Simulation summary

Ba2SrTi3O9 (space group Cmm2), -3.6% biaxial strain in the (010) plane
functional: PBEsol
remark: doubtful
E(ε) − E(0): 34.14 meV per atom

cubic SrI2 (space group Fm-3m), (001) biaxial strain, ε = +1.5%
functional: PBEsol
calculated minimum direct band gap: 3.016 eV